DFT results

formula & space group & case & functional & remark & result \\
\hline
HfVMo2N4 & P3m1 & +1% biaxial strain in the (0001) plane, other dimensions held & r²SCAN & - & energy relative to the unstrained structure 4.046 meV/atom; mean biaxial stress (tension positive) 6.505 GPa \\
orthorhombic NbMoTi$_{2}$O$_{8}$ & C222, orthorhombic & ε$_{biax}$ = -4.5% in the (001) plane & PET-OMat-S (machine-learned potential) & - & energy relative to the unstrained structure 26.86 meV/atom; mean biaxial stress (tension positive) -7.418 GPa \\
monoclinic UIr & P2$_{1}$/c, monoclinic & +1.5% axial strain in the [010] direction & CHGNet 0.3.0 (machine-learned potential) & - & energy relative to the unstrained structure 0.468 meV/atom; tension-positive uniaxial stress 0.489 GPa \\
wurtzite CdTe & P63mc & +4.5% shear strain between [0001] and [11-20] & Stillinger-Weber (force field) & - & energy relative to the unstrained structure 3.069 meV/atom; shear stress 0.634 GPa \\
orthorhombic BaCa$_{2}$Sn & Cmcm, orthorhombic & ε$_{biax}$ = +0.8% in the (001) plane & HISS & - & energy relative to the unstrained structure 0.728 meV/atom; mean biaxial stress (tension positive) 0.345 GPa \\
monoclinic La$_{2}$Mo$_{4}$O$_{15}$ & P2$_{1}$/c, monoclinic & (001) plane strained biaxially by +1%, remaining dimensions unchanged & PBEsol & - & energy relative to the unstrained structure 1.151 meV/atom; mean biaxial stress (tension positive) 1.224 GPa \\
trigonal GeSi$_{5}$ & P3m1, trigonal & -1.2% axial strain in the [11$\bar{2}$0] direction & PET-MAD-S 1.6 (machine-learned potential) & - & energy relative to the unstrained structure 1.301 meV/atom; tension-positive uniaxial stress -1.734 GPa \\
columbite-type tin dioxide & - & +1.2% axial strain in the [001] direction & rigid-ion Morse (force field) & - & energy relative to the unstrained structure 1.513 meV/atom; tension-positive uniaxial stress 3.417 GPa \\
triclinic Fe$_{3}$AlInSi$_{3}$ & P$\bar{1}$, triclinic & ε$_{biax}$ = -2% in the (001) plane & PBEsol & doubtful: two programs disagree under PBEsol & energy relative to the unstrained structure 11.71 meV/atom \\
tetragonal MoMn$_{2}$Al$_{5}$ & I4/mmm, tetragonal & uniaxial ε_[100] = -4.5%, ε$_{⊥}$ = 0 & HSEsol & doubtful & energy relative to the unstrained structure 20.89 meV/atom; tension-positive uniaxial stress -10.45 GPa \\
orthorhombic Mg$_{3}$P$_{2}$O$_{8}$ & Cmce, orthorhombic & (001) plane strained biaxially by +2%, remaining dimensions unchanged & r²SCAN & - & energy relative to the unstrained structure 6.214 meV/atom; mean biaxial stress (tension positive) 5.353 GPa \\
tetragonal YbNi$_{2}$Ge$_{2}$ & I4/mmm, tetragonal & uniaxial ε_[001] = +3%, ε$_{⊥}$ = 0 & SevenNet-0 (machine-learned potential) & - & energy relative to the unstrained structure 5.475 meV/atom; tension-positive uniaxial stress 3.511 GPa \\
hexagonal Hf$_{3}$C$_{2}$Sb & P6$_{3}$/mmc, hexagonal & ε$_{biax}$ = -1.5% in the (0001) plane & SevenNet-l3i5 (machine-learned potential) & - & energy relative to the unstrained structure 6.758 meV/atom; mean biaxial stress (tension positive) -4.621 GPa \\
K3NaNb4O12 & Im-3m & -3.6% biaxial strain in the (111) plane & PET-OMat-S (machine-learned potential) & - & energy relative to the unstrained structure 33.38 meV/atom; mean biaxial stress (tension positive) -11.50 GPa \\
rhombohedral Sb$_{4}$Te$_{3}$ & R$\bar{3}$m, rhombohedral & +1.2% axial strain in the [0001] direction & rev-vdW-DF2 & - & energy relative to the unstrained structure 0.430 meV/atom; tension-positive uniaxial stress 0.363 GPa \\
monoclinic Sb$_{2}$AsS$_{2}$ & C2/m, monoclinic & ε$_{biax}$ = +3% in the (100) plane & r2SCAN+D3(BJ) & - & energy relative to the unstrained structure 10.43 meV/atom; mean biaxial stress (tension positive) 2.222 GPa \\
trigonal B$_{6}$PBi$_{3}$Sb$_{2}$ & P3m1, trigonal & uniaxial ε_[1$\bar{1}$00] = +2.4%, ε$_{⊥}$ = 0 & SevenNet-0 (machine-learned potential) & - & energy relative to the unstrained structure 5.158 meV/atom; tension-positive uniaxial stress 3.650 GPa \\
monoclinic CdHgZn$_{2}$Te$_{4}$ & Pm, monoclinic & ε$_{biax}$ = +1.2% in the (001) plane & PET-OMat-S (machine-learned potential) & - & energy relative to the unstrained structure 1.976 meV/atom; mean biaxial stress (tension positive) 0.798 GPa \\
rhombohedral BaSc$_{2}$FeO$_{6}$ & R$\bar{3}$, rhombohedral & strained +1.5% in shear between [0001] and [1$\bar{1}$00] & CHGNet 0.3.0 (machine-learned potential) & - & energy relative to the unstrained structure 0.243 meV/atom; shear stress 0.330 GPa \\
rhombohedral Sc$_{5}$CuSe$_{6}$S$_{2}$ & R3m, rhombohedral & ε$_{biax}$ = -1% in the (0001) plane & CHGNet 0.3.0+D3(BJ) (machine-learned potential) & - & energy relative to the unstrained structure 0.718 meV/atom; mean biaxial stress (tension positive) -0.548 GPa \\
tetragonal Ti$_{2}$Co$_{3}$Ni$_{2}$Al$_{3}$ & P4mm, tetragonal & +4.5% axial strain in the [100] direction & CHGNet 0.3.0 (machine-learned potential) & - & energy relative to the unstrained structure 3.766 meV/atom; tension-positive uniaxial stress 2.327 GPa \\
MgHg2S3 & Cc & +2.4% uniaxial strain along [010], other dimensions held & PBEsol+D3(BJ) & - & energy relative to the unstrained structure 3.589 meV/atom; tension-positive uniaxial stress 1.995 GPa \\
hexagonal Mg$_{4}$IrPtAl$_{2}$ & P$\bar{6}$m2, hexagonal & ε$_{biax}$ = +1% in the (0001) plane & HSE06 & doubtful & energy relative to the unstrained structure 2.488 meV/atom \\
BaRh3Zn2 & P6/mmm & -3.6% biaxial strain in the (0001) plane & HSE06 & - & energy relative to the unstrained structure 30.41 meV/atom; mean biaxial stress (tension positive) -8.100 GPa \\